Computed values

Calculations on the transition state of the gas-phase ligand exchange WHCl4 + SiH4 → WH2Cl3 + SiH3Cl (doublet path) with ωB97X-V yield a N<sub>α</sub> − N<sub>β</sub> on the first reactant fragment of 0.99.
With ωB97X-D3(BJ), we obtain for the saddle point for the gas-phase ReCl<sub>5</sub> + SiH<sub>4</sub> → Re(SiH<sub>3</sub>)Cl<sub>4</sub> + HCl silylation reaction (along the triplet reaction coordinate) a N<sub>α</sub> − N<sub>β</sub> on the first reactant fragment of 1.98.